1. isolated Rb⁰–Pb⁰ atom pair, lowest electronic state found, unrestricted calculation: scalar-relativistic r²SCAN number of unpaired electrons (n_α − n_β) at r = 0.8 Å 1, number of unpaired electrons (n_α − n_β) at r = 0.9 Å 1, number of unpaired electrons (n_α − n_β) at r = 1 Å 1, number of unpaired electrons (n_α − n_β) at r = 1.1 Å 1, number of unpaired electrons (n_α − n_β) at r = 1.2 Å 1, number of unpaired electrons (n_α − n_β) at r = 1.3 Å 1
2. isolated O⁰–Ba⁰ atom pair, lowest electronic state found, unrestricted calculation: scalar-relativistic Hartree-Fock (remark: unlike r2SCAN's) number of unpaired electrons (n_α − n_β) at r = 0.25 Å 2, number of unpaired electrons (n_α − n_β) at r = 0.45 Å 2